tetragonal Ca6Mg2CN in P4/mmm, no. 123, 1:1 superlattice by PET-MAD-S 1.6 (machine-learned potential) => shear modulus (Hill average) 23.50 GPa, Young's modulus (Hill average) 57.90 GPa, Poisson's ratio (Hill average) 0.232, longitudinal speed of sound in a polycrystal 5.804 km/s, transverse speed of sound in a polycrystal 3.429 km/s, elastic Debye temperature 380.9 K
monoclinic NaLiTi2S4 in P21/m, no. 11, 2:2 superlattice by SevenNet-l3i5 (machine-learned potential) => shear modulus (Hill average) 32.13 GPa, Young's modulus (Hill average) 81.52 GPa, Poisson's ratio (Hill average) 0.269, longitudinal speed of sound in a polycrystal 5.777 km/s, transverse speed of sound in a polycrystal 3.249 km/s, elastic Debye temperature 416.0 K
CuAgP2N4 in P2221, 2 + 2 superlattice by PET-OMat-S+D3(BJ) (machine-learned potential) => shear modulus (Hill average) 78.94 GPa, Young's modulus (Hill average) 208.1 GPa, Poisson's ratio (Hill average) 0.318, longitudinal speed of sound in a polycrystal 7.114 km/s, transverse speed of sound in a polycrystal 3.675 km/s, elastic Debye temperature 563.4 K
cubic TiRhCu4 in F-43m, no. 216 by PET-OMat-S (machine-learned potential) => shear modulus (Hill average) 54.98 GPa, Young's modulus (Hill average) 147.8 GPa, elastic constant C11 254.2 GPa, elastic constant C12 109.7 GPa, elastic constant C44 45.76 GPa, Poisson's ratio (Hill average) 0.344
monoclinic LaYTa2O8 in P2/c, no. 13, 2:2 superlattice by SevenNet-0 (machine-learned potential) => shear modulus (Hill average) 52.72 GPa, Young's modulus (Hill average) 138.0 GPa, Poisson's ratio (Hill average) 0.308, longitudinal speed of sound in a polycrystal 5.075 km/s, transverse speed of sound in a polycrystal 2.671 km/s, elastic Debye temperature 374.0 K
MoWPt4Co2 in C2/m, 2 + 2 superlattice by SevenNet-l3i5 (machine-learned potential) => shear modulus (Hill average) 48.90 GPa, Young's modulus (Hill average) 137.5 GPa, Poisson's ratio (Hill average) 0.406, longitudinal speed of sound in a polycrystal 4.263 km/s, transverse speed of sound in a polycrystal 1.695 km/s, elastic Debye temperature 235.2 K
orthorhombic Mo2SiP in Pmc21, no. 26, 1:1 superlattice by PET-OMAD-S (machine-learned potential) => shear modulus (Hill average) 103.4 GPa, Young's modulus (Hill average) 265.0 GPa, highest zone-centre vibration of the computed cell 421.9 cm⁻¹, Poisson's ratio (Hill average) 0.281, longitudinal speed of sound in a polycrystal 6.847 km/s, transverse speed of sound in a polycrystal 3.776 km/s
rhombohedral Sc4CoZnGa2 in R-3m, no. 166 by SevenNet-0 (machine-learned potential) => shear modulus (Hill average) 19.57 GPa, Young's modulus (Hill average) 54.50 GPa, elastic constant C11 115.8 GPa, elastic constant C12 70.85 GPa, elastic constant C13 65.86 GPa, elastic constant C33 123.7 GPa